First-principles data

Formula & System & Theory & Remark & Result \\
\hline
V_Si near the Si$_3$N$_4$/Si(001) interface & 9.3 Å into the Si from interface 2, at a site bonded to 4 Si & DFT-HSE06 & one site in one model; the defect moves or rebonds away from this site; this method missed its lab check & isotropic Si-29 hyperfine coupling of the atom with the most spin (charge state -1) -268.8 MHz \\
interstitial hydrogen near the interfaces of a HfO$_2$/SiO$_2$ bilayer dielectric on Si(001) & 1.0 Å into the Si from interface 1, the upper (001) face of Si against SiO2, bonded to 2 Si at charge +1, bonded to 1 Si at charge -1 & DFT-HSE06 & one site in one model; this method missed its lab check & isotropic Si-29 hyperfine coupling of the atom with the most spin (charge state 0) -101.6 MHz \\